Simulation summary

Within r2SCAN+U, NpRb2CsF6 (space group C2/m, No. 12) is found to have a Np-site μ_spin magnitude (incl. SOC) of 3.32 μB and a net spin magnetisation including spin-orbit coupling of 3.88 μB per formula unit.